Computed values

crystal & space group & case & functional & result & lab value \\
\hline
O$_2$Zr(100) & P4$_2$/nmc & 3.6 Å thick film & PBEsol & calculated band gap 3.50 eV & bulk O2Zr (tetragonal, P42/nmc): band gap 5.8 eV \\
S$_2$Se$_5$Sn$_7$(100) & C2/m & 8.4 Å thick film & PBEsol & work function 4.62 eV & - \\
Au$_3$BiIn$_2$(010) & C2/m & 8.1 Å thick film & PBEsol+D3(BJ) & calculated band gap 0.00 eV & - \\
SnSi4C5 & Cm & neutral Si vacancy (site 3 of 4), 30-atom cell & HSE06+D3(BJ) & calculated gap between filled and empty levels 0.962 eV; largest spin moment on one atom 0.367 μB & - \\